Simulation summary

DD-PBE0 on HSE06 geometries gives interstitial Nb in diamond cubic Si [Fd-3m] (charge +1, spin 1, about C3v symmetry, nucleus: Si with 4 Si at 2.35 to 2.36 Å, 5.95 Å from the atom with the most spin, mean of 6 alike) (remark: sensitive to the k-mesh) a net unpaired spin inside the atomic Voronoi polyhedron of 0.009 electrons.
PBEsol on HSE06 geometries predicts that the (V_C–O_C) defect complex in 3C-silicon carbide [F-43m] (3C polytype, charge +1, spin 1/2, about Cs symmetry, nucleus: Si with 3 C at 1.87 to 1.91 Å and 1 Si at 2.63 Å, with the most spin, mean of 2 alike) has a net unpaired spin inside the atomic Voronoi polyhedron of 0.175 electrons.